r2SCAN+rVV10 predicts that Heusler Fe2TiSn (Fm-3m) has a mass density of 8.48 g cm⁻³, a cohesive energy of 4.68 eV atom⁻¹ and a density of states at the Fermi energy of 0.04 per eV per atom.
Boltzmann transport with scattering in proportion to the density of states (r2SCAN's bands fitted to HSE06's, with spin-orbit coupling) predicts that PbSnPoTe (R3m) (temperature: 300, bands: hse06, doping: 20) has a Seebeck coefficient at 300 K and an electron concentration of 10²⁰ cm⁻³ with a scattering rate proportional to the density of states of -1 μV K⁻¹ and a Seebeck coefficient at 300 K and a hole concentration of 10²⁰ cm⁻³ (scattering rate proportional to the DOS) of 12 μV K⁻¹.
DFT-r2SCAN gives CdSbP (P4122) a G of 22 GPa and an elastic modulus of 56 GPa.
DFT-r2SCAN predicts that the (001) facet of CsSnBi (Cmc21) has an E_surf of 0.15 J m⁻².
DFT-r2SCAN predicts that GaAl6 (Pbcm) has an intermediate-to-maximum principal plasma frequency ratio of 0.88, a flat-surface solar absorptance of 10 %, a visible light transmittance of a film 10 nm thick of 8 %, a −Re(ε)/Im(ε) at a wavelength of 633 nm of 2.21, a reflectivity at 633 nm of 90 % and an absolute reflectance anisotropy between polarizations at 633 nm of 4 points.
r2SCANh gives HgZn4Si5As10 (I-4) a formation energy of -0.25 eV atom⁻¹.
DFT-r2SCAN predicts that BaZn2Sb2 (P-3m1) has a magnetic moment per atom of 0.00 μB per atom.
DFT-r2SCAN predicts that LuAuGe (F-43m) has a formation energy of -0.78 eV atom⁻¹.
strained cells' stresses (r2SCAN+rVV10) gives Au2SbAsTe2 (Cc) (temperature: 600, bands: hse06, carriers: holes, doping: 19) an AMSET input longitudinal modulus of 71 GPa.
Boltzmann equation in r2SCAN predicts that orthorhombic ZnSiN2 (Pna21) has a coherence fraction κC/(κP + κC) at 300 K from r2SCAN BTE calculations of 0.40 %, a ratio of largest to smallest principal lattice thermal conductivity at 300 K from the phonon Boltzmann equation at the r²SCAN level of 1.19, a minimum principal component of κph(300 K) from the BTE at the r²SCAN level of 50.67 W m⁻¹ K⁻¹, a r2SCAN Boltzmann-equation mean phonon linewidth relative to frequency at 300 K of 0.75 % and an isotropic average of the lattice thermal conductivity at 300 K at the r2SCAN level of 54.4 W m⁻¹ K⁻¹.
DFT-HSE06 predicts that Cs4Hg3Zn3Ge2Se12 (C2/c) has a calculated smallest direct band-gap energy Eg,dir of 1.85 eV.
vdW-DF3-opt2 predicts that Ba3Al2Si3 (R32) has a formation energy of -0.34 eV atom⁻¹.